{"compound": "magnetite (Fe3O4)", "system": "P_O, 12.5% P", "method": "LDA", "remark": "doubtful", "average DOS within approximately ±0.4 eV of the Fermi level [states/eV per atom]": 0.885, "spin polarization near the Fermi level [%]": -54.36, "net spin magnetisation per cell [μB]": 7.027, "maximum local spin moment [μB]": 3.203}
{"compound": "orthorhombic Y2PdCu3Ga4", "space_group": "C222, orthorhombic", "system": "Zn_Ga (site 3 of 3), 1 in 12", "method": "PBEsol", "average DOS within approximately ±0.4 eV of the Fermi level [states/eV per atom]": 0.502}
{"compound": "monoclinic In4Ga2Te3Se3", "space_group": "Cm, monoclinic", "system": "nanosheet, 2 layers", "method": "HSE06+D3", "cleaving energy [J/m2]": 0.2}
{"compound": "monoclinic SnMoSe4", "space_group": "Cm, monoclinic", "method": "r2SCAN+rVV10", "mean interlayer distance [Å]": 6.058}
{"compound": "tetragonal NbW5Mo2", "space_group": "I4/mmm, tetragonal", "system": "Nb_Mo^0, 32-atom cell", "method": "r2SCAN", "mean outward relaxation of the nearest neighbours around the defect [Å]": 0.019, "displacement d_max of the most displaced host atom [Å]": 0.019}
{"compound": "tetragonal HfTa2N", "space_group": "P4/nmm, tetragonal", "system": "Mo_Hf, 1 in 8", "method": "r2SCAN+SOC", "average DOS within approximately ±0.4 eV of the Fermi level [states/eV per atom]": 0.667}
{"compound": "trigonal BaMgAu2Zn2(10-10) slab", "space_group": "P-3m1, trigonal", "system": "7.8 Å film", "method": "r2SCAN", "mean nearest-neighbour distance [Å]": 2.717, "slab thickness between the outermost nuclei [Å]": 6.296, "smallest interatomic separation [Å]": 2.538}
{"compound": "La6Co2N", "space_group": "C2/m", "system": "(110) surface, 7.5 Å film", "method": "r2SCAN", "mean nearest-neighbour distance [Å]": 2.424, "slab thickness between the outermost nuclei [Å]": 5.792, "smallest interatomic separation [Å]": 2.233}